Calculated properties

With HSE, we obtain for trigonal B2Be2NaO6Rb (space group P-3m1) a theoretical electronic band gap of 4.86 eV.

Calculations on cubic F6In2Si (space group Fm-3m) with G0W0 with spin-orbit coupling yield a theoretical electronic band gap of 6.53 eV.